The etch step (*O)SiF3 + CF3(g) → *OCF3 + SiF3(g) (CF3• breaking the last Si-O back bond, from the O side; once the site has reacted with 2 HF) on amorphous SiO₂ surface with an F coverage of 4.1 nm⁻² (initial Si site coordination: 3 F at 1.56/1.57/1.57 Å + 1 O at 1.60 Å, A_cell = 1.45 nm²) was studied in HSE06-D3(BJ)//r²SCAN+rVV10 (remark: not checked against measurements; one patch of a glass that a learned potential made; one site of one small amorphous model; the surface is metastable, as it has a lower form), where its adsorption energy before reaction (negative if bound) equals -0.18 eV and its reaction energy (from the separated reactants to the separated products) equals 1.43 eV.